First-principles data

Calculations on the band of the symmetric C-H stretch of CH3 bonded to O (one mode per cell) at the reacting site after the step N-H* + Hf(MeCp)2Me(OMe) → N-Hf(MeCp)2(OMe)* + CH4 on β-Si₃N₄(0001) with NH₂ and NH coverages of 6.0 and 6.0 nm⁻² (cell area 1.5 nm²) with PBEsol (remark: such values missed their lab check in r2SCAN+rVV10; the product may have lower forms) yield a harmonic wavenumber of 2866 cm-1. With r²SCAN+rVV10, we obtain for the band of the antisymmetric C-H stretch of CH3 bonded to N (the higher in wavenumber of 2 such; 3 modes per cell) at the reacting site after the step O-H* + HfCp(NMe2)3 → O-Hf(C5H5)(NMe2)2* + HNMe2 on α-cristobalite SiO₂(101) slab bearing 4.9 single silanols (≡Si-OH) per square nanometer of surface (cell area 1.6 nm²) (remark: such values missed their lab check in r2SCAN+rVV10; the product may have lower forms) a harmonic wavenumber (intensity-weighted mean) of 3099 cm-1, an anharmonic wavenumber (Morse estimate) of 2967 cm-1 and a harmonic wavenumber with D in place of H of 2292 cm-1. Calculations on the band of the umbrella of CH3 bonded to N (3 modes per cell) at the reacting site after the step N-H* + Hf(NEtMe)4 → N-Hf(NEtMe)3* + HNEtMe on NH₂/H-terminated AlN(101̄0) (one NH₂ on each surface Al, one H on each surface N) (cell area 0.9 nm²) with PBEsol (remark: the product may have lower forms) yield a harmonic wavenumber (intensity-weighted mean) of 1368 cm-1. Calculations on N on O's site next to interstitial H in HfO2 (space group Pca21) (charge -2, at a 4-fold site of O, C1 symmetry, local vibrational mode: the 3rd highest of 3) with r2SCAN yield a harmonic wavenumber of 1105 cm-1 and a harmonic wavenumber (D in place of the defect's H) of 838 cm-1. Calculations on the band of the antisymmetric deformation of GeH3 bonded to Si (2 modes per cell) at the reacting site after the step GeH4(g) → GeH3* + H* (at the two atoms of one dimer (bare Si and bare Si)) on bare Si(001)-2×1 (cell area 2.4 nm²) with PBEsol (remark: the product may have lower forms) yield a harmonic wavenumber (intensity-weighted mean) of 843 cm-1. With r²SCAN+rVV10, we obtain for the band of the Al-O stretch of OH bonded to Al (mixed with the motion of the slab's own bonds; 5 modes per cell) on hydroxylated α-Al2O3(1-102), with 4.1 terminal OH and 4.1 bridging OH per nm² (1.2 nm² cell) (remark: such values missed their lab check in r2SCAN+rVV10) a harmonic wavenumber (intensity-weighted mean) of 686 cm-1 and a harmonic wavenumber with D in place of H of 679 cm-1. Calculations on gaseous ZrI3⁺ (singlet, cation of: zirconium triiodide) with ωB97X-D3(BJ) yield a harmonic wavenumber (mode 1 of 6 in ascending order) of 54 cm-1, a harmonic wavenumber (mode 2 of 6 in ascending order) of 55 cm-1, a harmonic wavenumber (mode 3 of 6 in ascending order) of 56 cm-1, a harmonic wavenumber (mode 4 of 6 in ascending order) of 242 cm-1, a harmonic wavenumber (mode 5 of 6 in ascending order) of 317 cm-1 and a harmonic wavenumber (mode 6 of 6 in ascending order) of 318 cm-1. Calculations on Hᵢ-C_O in bixbyite In₂O₃ (space group Ia3̄, no. 206) (charge +1, C1 symmetry, local vibrational mode: the 3rd highest of 6, a bend or wag of H across its bond to C) with PBEsol at r²SCAN's lattice yield a harmonic wavenumber of 902 cm-1.